Relaxed structures from a DFT study of an ordered monolayer of the phosphonic acid C8H19O3P (R-PO(OH)2 → RPO3H* + ½ H2, R = octyl) on bare Nb(110)

They can include metastable forms, forms that only their symmetry keeps from distorting, and reference structures, such as a clean host or a free molecule. Many lattices were held, and may come from another functional. Learned potentials proposed many of the starting structures, and made any amorphous part.

A slab (16 C, 36 H, 28 Nb, 6 O and 2 P atoms), relaxed in rev-vdW-DF2 with the first 14 atoms held:
88
Lattice="-9.509 2.6895 0 -0.9509 -5.3791 0 0 0 42" pbc="T T F"
Nb -2.853 -4.034 1
Nb -9.509 -1.345 1
Nb -6.656 -1.345 1
Nb -3.804 -1.345 1
Nb -0.951 -1.345 1
Nb -7.607 1.345 1
Nb -4.754 1.345 1
Nb -7.607 -2.69 3.329
Nb -4.755 -2.69 3.329
Nb -1.902 -2.69 3.329
Nb -8.558 0 3.329
Nb -5.705 0 3.329
Nb -2.853 0 3.329
Nb 0 0 3.329
Nb -0.954 -1.361 5.63
Nb -3.829 -1.334 5.63
Nb -5.7 -3.99 5.676
Nb -2.863 -4.019 5.651
Nb -9.477 -1.348 5.695
Nb -6.635 -1.341 5.69
Nb -7.566 1.355 5.65
Nb -2.846 -0.017 7.76
Nb -1.926 -2.652 7.906
Nb -0.01 0 7.89
Nb -8.511 0.143 7.929
Nb -7.557 -2.696 8.002
Nb -5.637 0.05 7.962
Nb -4.698 -2.664 8.197
O -10.111 -1.095 9.434
O -8.054 -2.409 10.227
O -5.733 0.283 10.163
O -4.995 -3.131 10.282
H -3.24 -0.703 10.305
O -8.228 0.168 10.407
P -8.978 -1.24 10.511
H -7.181 0.207 10.453
P -4.553 0.954 10.923
O -3.39 -0.12 11.125
H -0.73 -0.144 11.581
H -0.953 -3.087 12.096
C -9.777 -1.266 12.115
C -1.04 -5.241 12.436
H -6.907 -3.404 12.496
H -6.241 -0.635 12.496
C -5.142 1.235 12.601
H -8.885 1.996 12.584
H -9.013 -1.053 12.884
H -5.292 -3.674 13.199
C -5.654 -0.068 13.241
H -2.282 -1.34 13.335
H -2.666 -4.269 13.464
H -4.793 -0.714 13.491
C -1.908 -5.046 13.681
C -1.657 -0.939 14.156
H -7.368 0.824 14.208
H -7.563 -1.724 14.261
H -0.897 -1.713 14.381
H -1.285 -4.644 14.506
C -6.521 0.161 14.479
C -7.069 -1.142 15.064
H -3.837 -2.411 15.151
H -3.298 0.044 15.172
H -5.948 0.707 15.253
H -6.23 -1.774 15.41
C -2.518 -0.709 15.399
H -9.098 -2.809 15.936
C -3.175 -1.982 15.931
H -8.887 -0.28 15.85
H -2.395 -2.747 16.112
C -8.061 -0.928 16.207
H -1.894 -0.261 16.196
C -8.648 -2.226 16.763
H -5.283 -3.502 16.981
H -4.757 -1.004 17.04
H -7.569 -0.365 17.023
H -7.832 -2.856 17.169
C -3.976 -1.768 17.217
H -1.011 -4.072 17.431
H -0.27 -1.223 17.609
C -4.615 -3.055 17.738
C -9.702 -2 17.848
H -3.847 -3.808 17.98
H -3.31 -1.344 17.991
C -9.324 2.077 18.407
H -5.211 -2.877 18.647
H -9.262 -1.404 18.668
H -8.535 1.467 18.877
H -0.589 -0.424 19.168

A slab (16 C, 36 H, 28 Nb, 6 O and 2 P atoms), relaxed in rev-vdW-DF2 with the first 14 atoms held:
88
Lattice="4.7545 10.7582 0 -3.8036 2.6895 0 0 0 42" pbc="T T F"
Nb -1.902 1.345 1
Nb -2.853 4.034 1
Nb 0 4.034 1
Nb -0.951 6.724 1
Nb 1.902 6.724 1
Nb 0.951 9.413 1
Nb 3.804 9.413 1
Nb 0 0 3.329
Nb -0.951 2.689 3.329
Nb -1.902 5.379 3.329
Nb 0.951 5.379 3.329
Nb 0 8.069 3.329
Nb 2.853 8.069 3.329
Nb 1.902 10.758 3.329
Nb -2.85 4.041 5.589
Nb -0.004 4.065 5.637
Nb 1.868 6.703 5.659
Nb -0.982 6.757 5.689
Nb 0.971 9.387 5.688
Nb 3.833 9.39 5.689
Nb 2.858 12.077 5.664
Nb -0.871 2.686 7.771
Nb -1.965 5.425 7.8
Nb 2.821 7.96 7.807
Nb -3.708 2.719 7.891
Nb 1.973 10.734 8.017
Nb 0.875 5.405 8.14
Nb -0.133 8.105 8.117
O 2.577 9.26 9.674
O 1.322 12.135 9.703
O 0.552 5.531 10.3
O 0.04 8.061 10.315
P 3.848 9.241 10.56
H 0.157 9.707 10.86
H 1.598 4.334 11.027
P -0.027 6.726 11.091
H 3.466 11.442 11.205
O 0.135 10.578 11.376
O -1.534 6.46 11.524
H -2.656 2.828 11.797
C 3.762 10.546 11.785
H 1.975 6.761 12.289
C -3.48 2.739 12.53
H 2.93 10.316 12.475
C 0.923 6.802 12.618
H 0.07 2.187 12.67
H 0.647 8.939 12.874
H 0.725 5.863 13.168
H 1.515 12.638 13.185
C 0.248 1.335 13.355
H -1.417 4.312 13.51
C 0.707 8.036 13.502
H 2.812 8.203 13.93
H -0.629 1.29 14.032
H -0.257 7.961 14.034
C -2.298 4.29 14.18
H 1.404 3.755 14.257
C 1.859 8.232 14.492
H 1.634 10.381 14.543
H -2.134 3.446 14.879
C -2.376 5.597 14.971
H 1.901 7.384 15.202
C 1.778 9.55 15.263
H -0.259 5.746 15.425
H 3.917 9.798 15.442
H 0.468 2.944 15.521
H 0.881 9.556 15.911
C -1.228 5.788 15.962
H -1.303 7.947 16.05
C 3.027 9.826 16.102
H 2.823 11.98 16.107
H -1.216 4.937 16.671
C -1.317 7.093 16.754
H 3.168 9.006 16.834
C 2.992 11.165 16.839
H -3.424 3.353 16.939
H 1.508 4.45 17.265
H 0.796 7.234 17.298
H 2.121 11.189 17.522
C -0.484 0.694 17.628
H -0.658 2.869 17.646
C -0.196 7.255 17.781
H -0.282 8.206 18.329
C -0.511 2.038 18.356
H 4.436 10.639 18.358
H -0.22 6.438 18.521
H 0.429 2.224 18.899
H -1.335 2.079 19.087
